Computed values

Nb2Co2SiGe (#115)
functional: PBEsol
bulk modulus: 204 GPa

LuSc3H4O4Se4 (#8)
functional: HSE06
formation enthalpy: -2.01 eV per atom

ZrAu2Ga (#225), (110) slab, 7.0 Å thick layer
functional: r2SCAN+rVV10+SOC
remark: doubtful
N(E) within ~0.2 eV of EF: 0.622 states/eV per atom

Sc4FeCo3 (I4/mmm), Rh substituting for Co (site 1 of 2), 1 in 12
functional: OFR2
remark: doubtful: it includes the strain energy of another functional's geometry
substitutional energy: -1.23 eV

SnBiSe3 (P21/m)
functional: HSE06
remark: doubtful: it includes the strain energy of another functional's geometry
formation enthalpy: -0.32 eV per atom

Rb2NiAs2 (#63), (100) slab, 6.8 Å thick layer
functional: HSE06
theoretical band gap Eg: 1.18 eV

Be2HgZnS4 (#8)
functional: HSEsol
theoretical band gap Eg: 2.74 eV

In2NAs (Pmc21)
functional: r²SCAN
N(E) within ~0.4 eV of EF: 0.068 states/eV per atom

Ta2Mo2SSe6I (#6), two dopants in close proximity
functional: LDA
remark: doubtful: the average over energy may be far from the value at the Fermi level itself, and can even change the other way
N(E) within ~0.4 eV of EF: 0.374 states/eV per atom

CoAl6Si2 (#189)
functional: PET-OMat-S (machine-learned potential)
bulk modulus: 90 GPa

SrGa2Al (#62), (001) slab, 11.4 Å thick layer
functional: HSE06
remark: doubtful: it includes the strain energy of another functional's geometry
surface energy per unit area: 0.86 J m-2

Zr3ZnIn2 (P4/mmm), Pb substituting for In, 1 in 18
functional: PET-OMat-S (machine-learned potential)
substitutional energy: 0.45 eV

NiAs-type cobalt monoantimonide (#194), (11-20) slab, 3.8 Å thick layer
functional: r²SCAN
N(E) within ~0.4 eV of EF: 0.814 states/eV per atom
spin polarisation near the Fermi level: -43.95 %
maximum site-projected spin moment: 0.968 μB

La2AgSn2 (P4/mbm), (100) surface, 11.4 Å film
functional: r²SCAN
surface energy per unit area: 0.94 J m-2

Ca2BiSb (#160)
functional: HSE12s
N(E) within ~0.4 eV of EF: 0.096 states/eV per atom

Sr2MgBi2 (Cmc21)
functional: r²SCAN
electron effective mass: 0.09 m0